Calculated properties

According to HSE06-D3(BJ)//r2SCAN+rVV10, the etch step (*O)2SiF2 + COF2(g) → (*O)SiF3 + *OCOF (COF2 breaking the Si-O back bond; once the site has reacted with 1 HF) on α-cristobalite SiO2(101) slab terminated by 4.9 single Si–OH groups per nm² of surface (lateral cell size: 1.63 nm²) (remark: not checked against measurements) has an adsorption energy before reaction (negative if bound) of -0.41 eV, a reaction energy (from the separated reactants to the product) of -0.11 eV and a reaction energy (from the separated reactants to the product, at the best site found) of -0.45 eV.
At the RPBE//r2SCAN+rVV10 level, the reaction SiH4(g) → SiH3* + H* (dissociative adsorption) at neighbouring atoms of two dimers in one row (bare Si and bare Si) on clean Si(001) 2×1 (2.36 nm² simulation cell) (remark: not checked against measurements) shows an adsorption energy before reaction (negative if bound) of 0.16 eV.